When a neutral Al-on-Co antisite in Zr3Co2PdAl3 (P31m) (27-atom cell) is calculated with LDA, the density of electronic states g(E) within roughly 0.4 eV on either side of the Fermi level is 0.529 states/eV per atom. We ran r²SCAN on orthorhombic beryllium silicon nitride (Pna21, no. 33) and found that its a-axis lattice constant is 4.971 angstrom, its b-axis length is 5.741 angstrom and its unit-cell parameter c is 4.673 angstrom. Experiment gives BeSiN2 (Pna21) a = 2.869, c = 4.668 Å (mean value; basic cell, superstructure ignored, on the paper's own axes). We ran LDA on a (100) slab of ScAlGe (C2/m, no. 12) (16.4 Å thick) (remark: doubtful: it includes the strain energy of another functional's geometry) and found that its specific surface energy is 1.20 J/m2. When Nb3W2Mo3 (P-1) is calculated with r²SCAN+SOC, the density of electronic states g(E) within roughly 0.2 eV on either side of the Fermi level is 0.454 states/eV per atom.